| Crystal | Space group | observed | Theory | Remark | Net moment [μB per atom] |
|---|---|---|---|---|---|
| Fe₂Ac₂O₃Se₂ | #139 | - | r2SCAN | - | 0.00 |
| Cu₁₄Ni₃Lu₂ | #166 | - | r2SCAN | - | 0.00 |
| MoCrLi₂O₄ | #26 | - | r2SCAN | the magnetic order is undecided | 0.00 |
| Cr₂SiO₄ (chromium(II) orthosilicate) | #70 | - | r²SCAN+U+rVV10 | - | 0.00 |
| PdK₂Br₂Cl₄ | #139 | - | HSEsol | - | 0.00 |
| TiLaNa₂O₄ | #13 | - | r2SCAN | - | 0.00 |
| K3Be2H7 | C2 | - | PBE | - | 0.00 |
| Mn₄NaAsS₃ | #25 | - | r2SCAN | - | 0.00 |
| BeH₂F₄ | #122 | - | PBE | - | 0.00 |
| HgCr₂Se₄ (mercury chromium selenide) | #74 | HgCr2Se4 (spinel, Fd-3m): saturation moment per atom = 0.806 μB | r2SCAN | - | 0.86 |
| AlPtZr | #187 | - | r2SCAN | - | 0.00 |
| CrCs₄P₂I₂ | #10 | - | r²SCAN+rVV10 | - | 0.00 |
| SrKCl₃ | #148 | - | r²SCAN+rVV10 | - | 0.00 |
| Zr2BeN | Cmcm | - | r2SCAN | - | 0.00 |
| TaCs₂NF₄ | #99 | - | r²SCAN+rVV10 | - | 0.00 |
| Ni₁₀La₃H₁₇ | #162 | - | r2SCAN | - | 0.00 |
| OsRe | #62 | - | PBE | - | 0.00 |
| CuCsCl₂ | #140 | - | r²SCAN+rVV10 | - | 0.00 |
| PbNi₄Lu | #216 | - | r2SCAN | - | 0.00 |
| Ni₄GdP₂ | #136 | - | r2SCAN | - | 0.00 |
| Be₂H₂O | #119 | - | r2SCAN | - | 0.00 |
| Pt₂FeMn | #139 | - | r²SCAN+rVV10 | - | 0.13 |
| Ca3Cu4 | R-3m | - | r2SCAN | - | 0.00 |
| GaAuLi | #189 | - | r2SCAN | - | 0.00 |
| Li₃Ca₄C₇N₅ | #8 | - | r2SCAN | - | 0.00 |
| KInC₂N₄ | #166 | - | r2SCAN | - | 0.00 |
| Co₃NbB₄ | #176 | - | PBE | - | 0.08 |
| ordered Mg₀.₅Zn₀.₅TiO₃ | #146 | - | r2SCAN | - | 0.00 |
| LiB₄N₄ | #187 | - | PBE | - | 0.00 |
| MoWNaO₆ | #216 | - | PBE | - | 0.00 |
| SnSrS₂ | #7 | - | vdW-DF-cx | - | 0.00 |
| BaPtAs | P-6m2 | - | r²SCAN+rVV10 | - | 0.00 |